Relaxed structures from a DFT study of Mg on Al's site at the As core of the 30° Shockley partial in AlAs (F-43m)

They can include metastable forms and reference structures, such as a clean host or a free molecule. Learned potentials proposed many of the starting structures, and made any amorphous part.

The defect in the dipole's cell (Al287As288Mg, charge -3), relaxed in r2SCAN:
576
Lattice="21.4726 -19.6914 0.9582 20.3661 19.6914 -0.876 0 0 16.0645" pbc="T T T"
As 12.509 9.407 -0.381
Al 14.844 10.221 -0.256
Al 28.775 10.25 -0.308
As 17.219 6.138 -0.213
As 24.19 6.136 -0.177
Al 19.539 6.951 -0.177
Al 26.502 6.955 -0.23
As 19.515 9.409 -0.186
As 26.471 9.406 -0.23
Al 21.836 10.228 -0.178
As 14.871 12.687 -0.228
Al 24.157 13.508 -0.164
Al 24.259 3.681 -0.123
As 21.838 12.682 -0.138
Al 17.205 13.505 -0.149
As 17.262 15.964 -0.057
As 24.179 15.954 -0.082
Al 19.595 16.802 -0.029
Al 13.011 -2.916 0.234
Al 26.903 -2.862 0.219
As 29.34 -6.952 0.38
Al 10.759 -6.323 0.443
As 10.792 -3.931 0.43
As 31.689 -3.597 0.369
Al 31.669 -6.084 0.471
As 8.406 -7.008 0.605
Al 6.12 -2.873 0.72
Al 34.044 -2.82 0.829
As 6.201 -0.461 0.961
Al 3.978 0.397 0.992
As 41.223 -0.426 1.084
Al 38.945 0.412 1.141
As 34.206 -0.375 1.232
As 4.256 2.864 1.238
Al 6.644 3.635 1.358
As 6.659 6.125 1.39
Al 34.543 3.75 1.485
As 34.586 6.197 1.524
As 9.673 -0.649 1.641
As 32.233 3.022 1.638
Al 9.003 6.919 1.552
Al 11.344 10.261 1.604
As 11.442 2.793 1.666
As 13.709 6.132 1.701
Al 29.956 7.012 1.659
As 29.943 9.451 1.678
Al 13.748 3.661 1.769
Al 27.722 3.686 1.828
As 20.713 6.138 1.839
As 27.664 6.144 1.772
Al 16.034 6.948 1.782
Al 23.028 6.956 1.832
As 16.023 9.412 1.764
As 23.001 9.412 1.825
Al 18.349 10.228 1.82
Al 25.317 10.237 1.786
As 25.316 12.687 1.824
As 30.076 -0.428 1.917
Al 11.832 0.343 1.948
As 18.466 2.864 1.879
As 25.42 2.861 1.892
Al 20.777 3.68 1.895
As 18.363 12.688 1.86
Al 20.688 13.512 1.88
Al 23.056 16.811 1.948
As 16.344 -0.418 2.041
As 23.258 -0.42 2.039
Al 18.627 0.409 2.024
Al 25.56 0.404 2.004
As 20.73 15.969 1.968
As 18.746 -16.816 2.217
Al 21.069 -15.989 2.186
Al 21.139 -6.149 2.248
As 21.082 -3.691 2.176
Al 16.444 -2.874 2.179
Al 23.396 -2.875 2.179
As 21.141 -13.525 2.255
Al 16.529 -12.689 2.313
Al 23.471 -12.71 2.269
As 16.533 -10.235 2.335
As 23.491 -10.245 2.286
Al 18.846 -9.42 2.287
Al 25.822 -9.435 2.334
As 18.825 -6.964 2.265
As 25.811 -6.97 2.296
Al 14.19 -6.167 2.324
As 14.159 -3.716 2.256
As 28.095 -3.689 2.268
Al 30.418 -2.831 2.305
Al 32.208 0.67 2.304
Al 28.139 -6.149 2.365
Al 9.614 -2.998 2.363
As 30.496 -10.282 2.463
Al 11.909 -9.475 2.451
As 11.908 -7.048 2.461
As 32.837 -6.946 2.51
Al 7.26 -6.152 2.63
Al 35.181 -6.161 2.729
As 7.27 -3.712 2.701
As 35.235 -3.699 2.819
Al 37.59 -2.888 2.92
As 2.787 -0.419 2.979
Al 0.521 0.416 3.034
As 37.802 -0.433 3.133
Mg 7.678 0.275 3.077
Al 35.507 0.37 3.228
As 7.856 2.864 3.358
As 35.659 2.852 3.452
Al 10.184 3.611 3.611
As 10.204 6.103 3.583
Al 33.432 7.013 3.551
As 12.521 9.431 3.636
Al 31.143 3.832 3.678
As 31.103 6.264 3.667
Al 12.518 6.953 3.686
Al 28.783 10.261 3.7
As 14.958 2.861 3.815
As 28.888 2.864 3.826
As 17.218 6.138 3.806
As 24.193 6.139 3.839
Al 19.539 6.951 3.841
Al 26.504 6.967 3.784
As 19.518 9.409 3.83
As 26.475 9.419 3.784
Al 14.852 10.24 3.761
Al 21.839 10.23 3.837
As 14.872 12.706 3.792
Al 24.163 13.516 3.845
As 21.946 2.86 3.916
Al 17.273 3.678 3.869
Al 24.252 3.682 3.892
As 21.844 12.685 3.876
Al 17.207 13.514 3.872
As 24.194 15.962 3.924
As 26.691 -0.419 4.043
Al 15.143 0.404 4.017
Al 22.08 0.404 4.032
Al 28.993 0.386 3.962
As 17.259 15.974 3.971
Al 19.595 16.808 3.994
As 12.871 -0.434 4.059
As 19.78 -0.415 4.051
As 22.215 -16.811 4.184
Al 17.596 -15.997 4.24
Al 24.565 -15.999 4.2
As 17.6 -3.688 4.203
As 24.577 -3.696 4.209
Al 12.973 -2.887 4.245
Al 19.903 -2.871 4.171
Al 26.897 -2.868 4.244
As 17.67 -13.531 4.305
As 24.631 -13.528 4.274
Al 19.987 -12.709 4.27
Al 26.976 -12.728 4.346
As 20.004 -10.246 4.291
Al 22.326 -9.43 4.291
As 15.348 -6.964 4.337
As 22.31 -6.969 4.264
Al 24.633 -6.154 4.289
Al 17.655 -6.144 4.272
As 26.998 -10.251 4.352
Al 15.372 -9.415 4.352
Al 29.333 -9.433 4.45
As 29.344 -6.95 4.396
As 10.708 -3.762 4.418
As 31.702 -3.59 4.381
As 13.064 -10.237 4.458
Al 10.73 -6.191 4.451
Al 31.673 -6.081 4.486
As 8.412 -6.992 4.609
Al 34.08 -2.853 4.834
Al 6.133 -2.843 4.766
Al 32.276 0.67 4.893
As 6.128 -0.429 5.005
Al 3.926 0.418 5.017
As 41.209 -0.419 5.124
Al 38.917 0.408 5.182
As 4.254 2.88 5.242
As 34.408 -0.445 5.27
Al 6.647 3.663 5.312
As 6.659 6.143 5.412
Al 34.566 3.755 5.481
As 34.596 6.201 5.532
Al 9.007 6.925 5.56
Al 11.346 10.264 5.621
As 9.412 -0.539 5.731
As 11.428 2.817 5.676
As 32.276 3.001 5.657
As 13.707 6.135 5.718
Al 29.952 7.035 5.691
As 29.939 9.476 5.702
Al 13.738 3.663 5.792
Al 27.714 3.696 5.817
As 27.662 6.156 5.785
Al 16.032 6.949 5.8
Al 23.027 6.955 5.848
As 16.025 9.414 5.779
As 22.999 9.41 5.842
Al 18.352 10.229 5.836
Al 25.315 10.236 5.803
As 25.31 12.684 5.838
As 18.458 2.863 5.898
As 25.414 2.864 5.904
Al 20.772 3.677 5.914
As 20.711 6.135 5.856
As 18.371 12.688 5.874
Al 20.697 13.515 5.894
As 30.272 -0.363 5.961
Al 11.603 0.358 6.021
Al 18.59 0.406 6.04
Al 25.529 0.407 6.029
As 20.749 15.972 5.982
Al 23.077 16.817 5.957
As 16.288 -0.41 6.063
As 23.235 -0.423 6.056
As 18.739 -16.818 6.234
Al 21.064 -15.991 6.2
As 21.078 -3.693 6.191
Al 16.414 -2.865 6.198
Al 23.39 -2.876 6.196
As 21.142 -13.526 6.271
Al 16.536 -12.685 6.326
Al 23.473 -12.711 6.282
As 16.536 -10.231 6.348
As 23.496 -10.244 6.301
Al 18.849 -9.419 6.302
Al 25.826 -9.429 6.346
As 18.824 -6.963 6.279
As 25.822 -6.962 6.311
Al 14.171 -6.139 6.343
Al 21.138 -6.15 6.263
As 14.118 -3.688 6.277
As 28.122 -3.668 6.281
Al 30.449 -2.794 6.318
Al 28.152 -6.135 6.379
Al 9.533 -2.845 6.409
As 30.498 -10.278 6.481
Al 11.889 -9.407 6.469
As 11.865 -6.958 6.479
As 32.836 -6.944 6.529
Al 7.257 -6.175 6.639
As 7.265 -3.748 6.71
Al 35.179 -6.158 6.756
As 35.223 -3.696 6.862
Al 37.577 -2.88 6.947
Al 7.492 0.357 6.904
As 2.801 -0.414 7.025
Al 0.534 0.42 7.068
As 37.754 -0.421 7.187
Al 35.459 0.432 7.311
As 7.798 2.815 7.343
As 35.659 2.891 7.477
Al 10.169 3.577 7.62
As 10.176 6.076 7.602
Al 33.429 7.007 7.553
Al 31.119 3.767 7.667
As 31.113 6.215 7.669
Al 12.503 6.931 7.703
As 12.513 9.415 7.653
Al 28.781 10.276 7.723
As 14.946 2.859 7.834
As 28.853 2.888 7.83
As 17.214 6.136 7.823
Al 26.504 6.966 7.802
As 19.52 9.412 7.847
As 26.476 9.421 7.802
Al 14.848 10.226 7.777
As 14.876 12.692 7.806
Al 29.025 0.438 7.911
As 21.949 2.86 7.932
Al 17.265 3.674 7.888
Al 24.257 3.684 7.91
As 24.192 6.141 7.856
Al 19.537 6.952 7.858
Al 21.842 10.236 7.854
As 21.853 12.694 7.894
Al 17.21 13.508 7.884
Al 24.175 13.526 7.863
As 24.216 15.981 7.945
As 26.726 -0.411 8.027
Al 15.072 0.401 8.048
Al 22.071 0.403 8.047
As 17.27 15.967 7.978
Al 19.607 16.803 8.005
As 12.77 -0.416 8.099
As 19.772 -0.417 8.055
As 22.218 -16.807 8.197
Al 24.566 -15.992 8.203
As 17.591 -3.691 8.208
As 24.585 -3.692 8.22
Al 19.896 -2.873 8.182
Al 17.605 -15.989 8.261
As 17.673 -13.526 8.32
As 24.63 -13.524 8.293
Al 19.991 -12.707 8.286
As 20.009 -10.245 8.305
Al 22.33 -9.429 8.305
As 15.342 -6.965 8.34
As 22.314 -6.968 8.277
Al 24.637 -6.152 8.303
Al 17.65 -6.146 8.281
Al 12.929 -2.863 8.278
Al 26.907 -2.862 8.251
Al 26.97 -12.713 8.359
As 26.995 -10.241 8.369
Al 15.368 -9.417 8.361
As 29.341 -6.95 8.414
As 31.689 -3.597 8.402
As 13.057 -10.234 8.45
Al 29.333 -9.431 8.466
Al 10.693 -6.101 8.49
Al 31.67 -6.084 8.505
As 10.629 -3.644 8.482
As 8.403 -6.977 8.635
Al 6.178 -2.874 8.758
Al 34.044 -2.821 8.863
As 6.347 -0.42 8.946
Al 4.053 0.41 9.004
As 41.228 -0.426 9.14
Al 38.948 0.412 9.186
As 34.202 -0.376 9.265
As 4.25 2.876 9.253
Al 6.615 3.669 9.325
As 6.657 6.145 9.415
Al 34.543 3.748 9.511
As 34.588 6.196 9.541
Al 9.004 6.923 9.581
Al 11.345 10.26 9.639
As 11.401 2.794 9.695
As 32.234 3.023 9.668
As 13.696 6.12 9.738
Al 29.958 7.021 9.689
As 29.942 9.462 9.706
Al 13.723 3.645 9.811
As 27.666 6.15 9.802
Al 16.024 6.942 9.817
As 16.02 9.408 9.797
Al 25.316 10.238 9.82
As 30.075 -0.429 9.948
As 18.458 2.861 9.912
As 25.422 2.862 9.922
Al 20.771 3.677 9.928
Al 27.723 3.69 9.858
As 20.71 6.136 9.872
Al 23.026 6.956 9.864
As 23 9.412 9.858
Al 18.349 10.228 9.853
As 18.37 12.689 9.892
As 25.313 12.689 9.86
Al 20.697 13.516 9.911
Al 18.591 0.404 10.041
Al 25.562 0.406 10.029
As 20.752 15.975 10
Al 23.084 16.815 9.978
As 16.295 -0.418 10.054
As 23.26 -0.421 10.057
Al 11.585 0.347 10.137
Al 21.073 -15.989 10.217
As 21.083 -3.693 10.198
Al 16.412 -2.872 10.205
Al 23.396 -2.876 10.206
As 18.751 -16.816 10.251
As 21.143 -13.526 10.289
Al 16.531 -12.69 10.339
Al 23.472 -12.711 10.301
As 23.493 -10.246 10.32
Al 18.848 -9.422 10.314
As 18.826 -6.966 10.287
As 25.812 -6.969 10.329
Al 21.14 -6.15 10.275
As 14.117 -3.7 10.277
As 28.096 -3.69 10.3
Al 30.418 -2.831 10.337
Al 32.205 0.671 10.335
As 16.535 -10.236 10.356
Al 25.822 -9.433 10.367
Al 14.173 -6.149 10.351
Al 28.14 -6.15 10.398
As 30.496 -10.28 10.498
Al 11.89 -9.417 10.464
As 11.867 -6.97 10.464
As 32.838 -6.948 10.545
Al 9.56 -2.848 10.606
Al 7.259 -6.168 10.668
As 7.271 -3.732 10.748
Al 35.182 -6.162 10.762
As 35.235 -3.7 10.852
Al 37.591 -2.889 10.951
As 2.866 -0.412 11.005
Al 7.487 0.397 10.991
Al 0.571 0.413 11.067
As 37.794 -0.434 11.168
As 9.652 -0.531 11.252
Al 35.501 0.371 11.26
As 7.769 2.853 11.353
As 35.659 2.853 11.481
Al 10.153 3.567 11.64
As 10.172 6.068 11.622
Al 33.432 7.006 11.562
Al 31.142 3.83 11.708
As 31.103 6.262 11.694
Al 12.498 6.924 11.722
As 12.51 9.41 11.67
Al 28.783 10.249 11.735
As 14.953 2.843 11.848
As 17.213 6.133 11.838
Al 26.503 6.964 11.815
As 26.473 9.415 11.816
Al 14.843 10.227 11.794
As 14.868 12.696 11.823
As 21.949 2.859 11.944
As 28.887 2.862 11.855
Al 17.267 3.673 11.903
Al 24.254 3.68 11.922
As 24.193 6.137 11.869
Al 19.535 6.95 11.873
As 19.517 9.409 11.862
Al 21.839 10.232 11.87
As 21.847 12.689 11.91
Al 17.204 13.51 11.902
Al 24.169 13.518 11.884
Al 22.089 0.402 12.048
Al 28.99 0.385 11.992
As 17.26 15.97 12
As 24.205 15.973 11.97
Al 19.597 16.806 12.021
As 12.902 -0.449 12.134
As 19.794 -0.418 12.05
As 26.689 -0.42 12.071
Al 15.17 0.387 12.081
As 22.223 -16.813 12.216
Al 24.567 -15.999 12.23
As 17.603 -3.696 12.211
As 24.576 -3.696 12.238
Al 19.906 -2.873 12.191
Al 17.598 -15.996 12.272
As 17.669 -13.531 12.335
As 24.631 -13.53 12.308
Al 19.987 -12.709 12.302
As 20.004 -10.246 12.321
Al 22.325 -9.43 12.323
As 15.352 -6.974 12.344
As 22.309 -6.969 12.294
Al 24.631 -6.154 12.322
Al 17.658 -6.15 12.291
Al 12.978 -2.897 12.31
Al 26.896 -2.868 12.274
Al 26.972 -12.726 12.378
As 26.996 -10.25 12.386
As 13.066 -10.245 12.445
Al 15.374 -9.424 12.371
As 29.343 -6.951 12.43
As 31.701 -3.591 12.413
Al 29.332 -9.434 12.485
Al 10.736 -6.217 12.526
Al 31.672 -6.083 12.519
As 10.715 -3.793 12.543
As 8.412 -7.006 12.648
Al 6.161 -2.875 12.786
Al 34.078 -2.853 12.865
Al 32.271 0.671 12.924
As 6.281 -0.416 12.97
As 41.216 -0.42 13.135
Al 4.007 0.409 13.053
Al 38.921 0.41 13.204
As 34.401 -0.444 13.302
As 4.243 2.873 13.283
Al 6.61 3.662 13.368
As 6.655 6.137 13.442
Al 34.564 3.755 13.508
As 34.593 6.201 13.553
Al 9.003 6.916 13.602
As 11.389 2.756 13.708
As 32.275 3.001 13.688
Al 29.95 7.02 13.723
As 29.94 9.456 13.734
Al 11.342 10.258 13.654
Al 13.722 3.621 13.823
Al 27.713 3.689 13.848
As 13.69 6.102 13.752
As 27.659 6.147 13.816
Al 16.019 6.933 13.832
As 16.016 9.4 13.81
Al 25.312 10.224 13.836
As 18.471 2.863 13.925
As 25.412 2.861 13.935
Al 20.781 3.68 13.943
As 20.713 6.136 13.886
Al 23.028 6.952 13.878
As 22.995 9.406 13.874
Al 18.344 10.221 13.868
As 18.364 12.681 13.905
As 25.302 12.671 13.877
Al 20.69 13.509 13.927
As 30.267 -0.363 13.992
As 20.737 15.967 14.012
Al 23.062 16.81 13.997
As 16.394 -0.429 14.067
As 23.235 -0.423 14.082
Al 11.616 0.303 14.106
Al 18.661 0.408 14.057
Al 25.528 0.404 14.058
Al 21.07 -15.992 14.235
As 21.078 -3.693 14.216
Al 16.453 -2.883 14.222
Al 23.39 -2.877 14.225
As 18.743 -16.817 14.266
As 21.141 -13.527 14.303
Al 23.472 -12.713 14.318
As 23.493 -10.246 14.335
Al 18.847 -9.42 14.331
As 18.823 -6.964 14.305
As 25.819 -6.963 14.344
Al 21.137 -6.15 14.292
As 14.17 -3.733 14.294
As 28.119 -3.668 14.313
Al 30.447 -2.795 14.35
Al 16.534 -12.687 14.355
As 16.534 -10.234 14.374
Al 25.824 -9.431 14.382
Al 14.199 -6.18 14.368
Al 28.149 -6.135 14.412
As 30.494 -10.286 14.516
Al 11.911 -9.489 14.481
As 11.918 -7.067 14.48
As 32.834 -6.949 14.561
Al 9.571 -3.05 14.606
Al 7.251 -6.208 14.676
Al 35.177 -6.162 14.786
As 7.245 -3.779 14.76
As 35.222 -3.699 14.892
Al 37.575 -2.88 14.975
As 2.808 -0.419 15.023
Al 0.539 0.417 15.073
Al 7.346 0.364 15.072
As 9.567 -0.653 15.191
As 37.752 -0.42 15.208
Al 35.457 0.436 15.339
As 7.778 2.813 15.383
As 35.656 2.896 15.509
As 10.172 6.055 15.638
Al 33.435 6.983 15.588
Al 10.17 3.551 15.667
Al 31.118 3.76 15.701
As 31.112 6.207 15.703
Al 12.498 6.922 15.735
Al 29.021 0.434 15.945
As 14.969 2.852 15.859
As 28.85 2.883 15.863
Al 17.28 3.679 15.913
As 13.008 -0.463 16.046
Al 15.24 0.401 16.047
As 21.953 2.859 15.964
As 19.797 -0.417 16.096
As 26.721 -0.412 16.061
Al 22.088 0.403 16.084
As 22.22 -16.811 16.233
As 17.612 -3.698 16.244
Al 19.912 -2.873 16.216
Al 17.603 -15.987 16.293
Al 24.569 -15.999 16.263
As 24.629 -13.529 16.326
Al 19.987 -12.705 16.319
As 20.004 -10.242 16.339
Al 22.326 -9.428 16.338
As 22.309 -6.966 16.31
Al 17.661 -6.152 16.317
Al 24.633 -6.151 16.336
As 24.58 -3.691 16.253
As 17.669 -13.523 16.354
Al 26.971 -12.726 16.403
As 26.995 -10.251 16.402
Al 15.373 -9.432 16.395
As 15.357 -6.982 16.377
As 13.068 -10.268 16.487
Al 29.33 -9.433 16.499
